Formula  System  Theory  Remark  Result
the reaction Al(acac)(CH3)* → Al(acac)* + CH3* on Ru(10-11)  acac: acetylacetonate  r2SCAN+rVV10//rev-vdW-DF2  this method puts whole depositions too far uphill  reaction energy (each species adsorbed separately) -0.11 eV
surface reaction HCOOH_ads → CHOH_ads + O_ads on Mo(110) with 1.7 × 10¹⁴ cm⁻² of preadsorbed (CH3)3CN  supercell area of 1.75 nm²  r2SCAN+rVV10//rev-vdW-DF2  not checked against measurements  reaction energy (each species adsorbed separately) -1.32 eV
amorphous Si3N4 with NH2 and NH surface densities of 4.3 and 4.3 nm⁻²  etch step (*N)2Si(OH)2 + H2O(g) + H2O(g) → (*N)Si(OH)3 + *NH + H2O(g) (H2O breaking the Si-N back bond, with a second H2O as the proton's relay; once the site has reacted with 1 H2O), reacting Si: initial d(Si-O) = 1.65, 1.66 Å, d(Si-N) = 1.74, 1.74 Å, 1.74 Å bond broken, 1.16 nm² supercell  r2SCAN+rVV10  not checked against measurements; its edge-sharing tetrahedra may be unusually reactive; one patch of a glass that a learned potential made; one site of one small amorphous model; the surface is metastable, as it has a lower form  reaction energy (from the separated reactants to the separated products) -0.36 eV; reaction energy (from the separated reactants to the adsorbed products, before desorption) -0.76 eV
a-Si2N2O  reaction Si-O + H2S → Si-SH + H-O of one molecule with one Si-O bond, average of 3 typical bonds  PBE0-D3(BJ) on r2SCAN+rVV10 geometries  the same calculation in r2SCAN+rVV10 missed its lab check on reaction energies; a learned potential made the glass; at some sites the attacked bond doesn't fully break  reaction energy (from the free gas and the empty glass, negative if favourable) 2.29 eV
the reaction CH3CH2C* → CH3CHC* + H* on Al/Cu-terminated θ-CuAl2(101)  -  rev-vdW-DF2  not checked against measurements  reaction energy (each species adsorbed separately) 0.01 eV
(0001)-oriented α-Al2O3 with a hydroxylated surface, 15.3 bridge-bonded OH per nm²  reaction O-H* + O-WCl4* → (O)2WCl3* + HCl (later ligand exchange; following O-H* + WCl5 → O-WCl4* + HCl; the grafted W is bonded to one O of the surface), 1.37 nm² supercell  RPBE//r2SCAN+rVV10  not checked against measurements  reaction energy (to the separated products, at the best site found) 0.16 eV
Langmuir–Hinshelwood step HCOOH* + F* → HCOO* + HF* on the (111) surface of Rh precovered with 9.9 F per nm²  supercell area of 1.01 nm²  rev-vdW-DF2  not checked against measurements; an adsorbed state may be short-lived  reaction energy (each species adsorbed separately) -0.76 eV
reaction Hf(cyclo[CCHCHCHCH])CpCl* → Hf(cyclo[CCHCHCHCH])Cl* + (Cp)* on Hf/N-terminated HfN(100)  -  optB88-vdW//rev-vdW-DF2  this method puts whole depositions too far uphill  reaction energy (each species adsorbed separately) 0.16 eV
the reaction Al(C2H5)2(acac)* → Al(C2H5)2* + acac* on Al-terminated NiAl(100)  acac: acetylacetonate  r2SCAN+rVV10//rev-vdW-DF2  this method puts whole depositions too far uphill  reaction energy (each species adsorbed separately) 0.30 eV
a-HfO2  reaction Hf-O + H2S → Hf-SH + H-O of one molecule with one Hf-O bond, average of 3 typical bonds  rev-vdW-DF2 on r2SCAN+rVV10 geometries  the same calculation in r2SCAN+rVV10 missed its lab check on reaction energies; a learned potential made the glass; the search is unsure in glasses with a metal; many such bonds gave no path; at some sites the attacked bond doesn't fully break; at some sites it includes a lasting rearrangement of the glass  reaction energy (from the free gas and the empty glass, negative if favourable) 3.11 eV
the reaction Ir(EtCp)(chd)* + H* → Ir(chd)* + EtCpH* on Ir(100)  EtCpH: 1-ethylcyclopentadiene, chd: 1,3-cyclohexadiene  optB88-vdW//rev-vdW-DF2  this method puts whole depositions too far uphill; an adsorbed state has a lower form, perhaps behind a barrier  reaction energy (each species adsorbed separately) -3.37 eV
BPSG oxide with atomic ratios B/Si = 3/14 and P/Si = 2/14 (simulation cell Si28B6P4O75)  reaction B-O + CH3OH → B-OCH3 + H-O of one molecule with one B-O bond, lowest located in a site search for this bond type  rev-vdW-DF2 on r2SCAN+rVV10 geometries  the same calculation in r2SCAN+rVV10 missed its lab check on reaction energies; the glass is a bond-switching model  reaction energy (from the free gas and the empty glass, negative if favourable) -0.77 eV
reaction Al(CH3)* → Al* + CH3* on Al/Co-terminated CoAl(110) precovered with 7.7 Al(CH3) per nm²  supercell area of 0.91 nm²  r2SCAN+rVV10//rev-vdW-DF2  this method puts whole depositions too far uphill; the slab's lower magnetic state isn't used  reaction energy (each species adsorbed separately) 2.20 eV
reaction Zr(N(CH3)2)3(Cp)* → Zr(cyclo[CCHCHCHCH])(N(CH3)2)3* + H* on Si-terminated ZrSi2(021) (axes c < a < b)  -  rev-vdW-DF2  this method puts whole depositions too far uphill  reaction energy (each species adsorbed separately) -1.14 eV
O loss from HCHO* to give CH2* and O* on the Si-terminated (210) facet of HfSi (axis convention b < c < a)  -  RPBE//rev-vdW-DF2  not checked against measurements  reaction energy (each species adsorbed separately) -1.39 eV
β-ZrF4(100) slab  ligand transfer F* + AlCl(CH3)2 → CH3* + AlFCl(CH3), which hands CH3 to a top Zr atom (originally bonded to 6 F; already with 1 CH3 in place of as many F), 1.54 nm² supercell  HSE06-D3(BJ)//r2SCAN+rVV10  not checked against measurements; the product has a lower form  reaction energy (from the separated reactants to the separated products) 0.93 eV; desorption energy of the gaseous product 1.55 eV
a-Ga2O3  reaction Ga-O + H2S → Ga-SH + H-O of one molecule with one Ga-O bond, scission of a representative 1.88 Å bond, with 4 O around the attacked gallium and 3 Ga around the leaving oxygen, whose other bonds lie 123° and 136° from it  PBE0-D3(BJ) on r2SCAN+rVV10 geometries  the same calculation in r2SCAN+rVV10 missed its lab check on reaction energies; a learned potential made the glass; other bonds change too; the search is unsure in glasses with a metal; the molecule falls apart with no barrier; includes a lasting rearrangement of the glass  reaction energy (from the free gas and the empty glass, negative if favourable) 2.12 eV
the reaction Co(iPr-amd)2* → Co(iPr-amd)* + iPr-amd* on Co/Si-terminated CoSi2(110)  iPr-amd: N,N'-diisopropylacetamidinate  r2SCAN+rVV10//rev-vdW-DF2  this method puts whole depositions too far uphill; may be bound too weakly, as this method favours another spin  reaction energy (each species adsorbed separately) -3.31 eV
SiH3Cl* → SiH2Cl* + H* on Co/Si-terminated CoSi(100) with 3.4 preadsorbed CH2CHCH2 per nm²  supercell area of 1.17 nm²  RPBE//rev-vdW-DF2  not checked against measurements; the layer rearranges into a higher form than its reference, and a lower one may exist; it may split as it lands  reaction energy (each species adsorbed separately) -0.39 eV
α-cristobalite SiO2(101) with 4.9 single silanols per nm²  reaction O-V(NEtMe)3* → O-VH(NEtMe)2* + MeN=CHMe (β-hydride elimination; following O-H* + V(NEtMe)4 → O-V(NEtMe)3* + HNEtMe; the grafted V is bonded to one O of the surface), 1.63 nm² cell  rev-vdW-DF2//r2SCAN+rVV10  not checked against measurements  reaction energy (to the separated products) 2.12 eV; reaction energy (to the adsorbed products, before desorption) 1.30 eV; desorption energy of the gaseous product 0.81 eV
the reaction Ti(CH3CH(CH3)O)2* → Ti(CH3CH(CH2)O)(CH3CH(CH3)O)* + H* on Si/Ti-terminated Ti5Si3(0001)  -  r2SCAN+rVV10//rev-vdW-DF2  this method puts whole depositions too far uphill; run without spin, with rev-vdW-DF2's change with spin added; the program warned about an electronic state  reaction energy (each species adsorbed separately) -1.72 eV
splitting of surface-bound CH3 into surface-bound CH2 and one hydrogen adatom on the molybdenum/silicon-terminated (110) face of tetragonal MoSi2  -  RPBE//rev-vdW-DF2  not checked against measurements  reaction energy (each species adsorbed separately) 0.07 eV
clean GaSb(110)  etch step (*Br)(*Sb)GaBr2 → the surface without it + GaBr3(g) (GaBr3 leaving; once the site has reacted with 3 Br2), 1.58 nm² supercell  rev-vdW-DF2//r2SCAN+rVV10  not checked against measurements; other bonds change too  reaction energy (to the separated products) 0.54 eV
reaction SiH2SiH2* → 2 SiH2* on Ni-terminated δ-Ni2Si(100) (axes b < a < c) precovered with 13.4 Si per nm²  supercell area of 1.05 nm²  r2SCAN+rVV10//rev-vdW-DF2  not checked against measurements; the surface itself rearranges  reaction energy (each species adsorbed separately) -0.15 eV
the reaction Zr(N(CH3)2)(Cp)* → Zr(Cp)* + N(CH3)2* on Al-terminated D023-ZrAl3(110)  -  rev-vdW-DF2  this method puts whole depositions too far uphill  reaction energy (each species adsorbed separately) -0.37 eV
Si(111) capped by a monolayer of F, one on each topmost Si  etch step (*Si)2SiF2 + Cl(g) → (*Si)SiClF2 + *Si• (Cl• breaking the Si-Si back bond; once the site has reacted with 1 F2), 1.15 nm² supercell  RPBE//r2SCAN+rVV10  not checked against measurements; an adsorbed atom starts beneath the surface; its electronic state is in doubt; without the halogen atom's spin-orbit coupling  reaction energy (from the separated reactants to the product) -1.96 eV
surface step AlH3(N(CH3)3)* → AlH2(N(CH3)3)* + H* on the Al-terminated Ni2Al3(10-11) surface  -  rev-vdW-DF2  this method puts whole depositions too far uphill  reaction energy (each species adsorbed separately) 0.09 eV
the reaction AlH3Cl* + Cu* → AlH2Cl* + CuH* on Al/Cu-terminated η2-CuAl(001) (axes b < c < a)  -  rev-vdW-DF2  this method puts whole depositions too far uphill  reaction energy (each species adsorbed separately) -0.28 eV
otherwise clean Si(001)-2×1 with a top layer of Ge  reaction AsH* → As* + H* (decomposition of an adsorbed fragment; the group's H moves to a surface Ge atom that is bonded to its site) bridging neighbouring atoms of two dimers in one row (Ge and Ge), cell area 2.36 nm²  HSE06-D3(BJ)//r2SCAN+rVV10  not checked against measurements; its electronic state is in doubt  reaction energy 0.34 eV
otherwise hydrogen-terminated Ge(001) 2x1 surface  reaction SiH3* + H* → SiH2* + H2(g) (elimination from an adsorbed fragment; the group's H leaves with the other site's H) at neighbouring atoms of two dimers in one row (Ge-SiH3 and Ge-H), 2.56 nm² supercell  r2SCAN+rVV10  not checked against measurements  reaction energy (to the separated products) 1.09 eV; reaction energy (to the adsorbed products, before desorption) 1.03 eV
a-LaAlO3  reaction Al-O + HCl → Al-Cl + H-O of one molecule with one Al-O bond, at one 1.74 Å bond picked for a low transition state and for a low product, with the attacked Al bonded to 4 O, and the leaving O to 2 Al and 1 La at angles of 121° and 143° to the bond  PBE0-D3(BJ) on r2SCAN+rVV10 geometries  the same calculation in r2SCAN+rVV10 missed its lab check on reaction energies; a learned potential made the glass; other bonds change too; the search is unsure in glasses with a metal; the molecule splits at another bond first; the attacked bond doesn't fully break  reaction energy (from the free gas and the empty glass, negative if favourable) -1.53 eV
a-Al2SiO5  reaction Al-O + HCl → Al-Cl + H-O of one molecule with one Al-O bond, for one 1.81 Å Al–O linkage taken as typical, its attacked Al having 4 bonds to O and its outgoing O having 1 to Si and 2 to Al, at 112° and 122° to the linkage  r2SCAN on r2SCAN+rVV10 geometries  the same calculation in r2SCAN+rVV10 missed its lab check on reaction energies; a learned potential made the glass; other bonds change too; the search is unsure in glasses with a metal  reaction energy (from the free gas and the empty glass, negative if favourable) 1.64 eV